DFT results

1. α-cristobalite SiO2(101) with 4.9 single silanols per nm², band of the bend of OH bonded to Si and Zr (mixed with the Si-O stretch of OH bonded to Si; one mode per cell) at the reacting site after the step Zr-O-H* + Hf(NMe2)4 → Zr-O-Hf(NMe2)3* + HNMe2 (earlier: ZrCl4 binds at O-H and loses Cl as HCl, then H2O replaces the grafted group's Cl with OH, releasing HCl (three times)), 1.6 nm² cell: rev-vdW-DF2 (remark: not checked against measurements; the product may have lower forms) infrared intensity (per cell, field normal to the surface) 7.9 km/mol